With r2SCAN+rVV10, we obtain for tetragonal Sc$_2$LiAl$_2$ in P4/mbm, no. 127 a ΔH$_f$ of -0.26 eV per atom.
Calculations on orthorhombic CdSn$_7$O$_8$ in Pmm2, no. 25 with LDA yield a ΔH$_f$ of -1.46 eV per atom.
With SevenNet-0 (machine-learned potential), we obtain for tetragonal Lu$_2$Sc$_2$Cu$_4$O$_4$SeS$_3$ in I4mm, no. 107 a ΔH$_f$ of -1.95 eV per atom.
With PBEsol, we obtain for Zr6SnBi2 in P-62m a ΔH$_f$ of -0.44 eV per atom.
With PBEsol, we obtain for tetragonal AuRb₄KO₂Te in P4/mmm, no. 123 a ΔH$_f$ of -1.04 eV per atom.
Calculations on tetragonal CrIr$_2$Zn in P4/mmm, no. 123 with r2SCAN (remark: doubtful: it includes the strain energy of another functional's geometry) yield a ΔH$_f$ of -0.17 eV per atom.
With SOGGA, we obtain for PuPt2Si2 in P4/nmm (remark: not the ground state; doubtful: it includes the strain energy of another functional's geometry) a ΔH$_f$ of -0.99 eV per atom.
Calculations on tetragonal MgAc$_2$O$_4$ in I4/mmm, no. 139 with r2SCAN yield a ΔH$_f$ of -3.41 eV per atom.
With LDA, we obtain for rhombohedral Li$_{12}$TaBi$_3$O$_{16}$ in R3m, no. 160 (remark: doubtful: it includes the strain energy of another functional's geometry) a ΔH$_f$ of -2.03 eV per atom.
Calculations on monoclinic In$_4$AlAs$_3$Sb$_2$ in Cm, no. 8 with PBEsol yield a ΔH$_f$ of -0.16 eV per atom.
With r2SCAN, we obtain for orthorhombic Ag$_2$Al$_6$AsP$_3$Te$_4$ in Fmm2, no. 42 a ΔH$_f$ of -0.53 eV per atom.
Calculations on Li5RuO4 in C2/m with SCAN+rVV10 (remark: doubtful: it includes the strain energy of another functional's geometry) yield a ΔH$_f$ of -1.90 eV per atom.